DFT results

Al(CH$_3$)F$_2$* dissociation to Al(CH$_3$)F* + F* at the (110) surface of molybdenum; r²SCAN+rVV10//rev-vdW-DF2 (remark: the same calculation in rev-vdW-DF2 missed its lab check); activation barrier from the adsorbed reactant 0.57 eV; energy of the transition state relative to the gas-phase reactant -1.58 eV